Q: What does r²SCAN give for Ca2Ir2GaAl [C2/c]?
A: The V/N is 20.3 A^3/atom.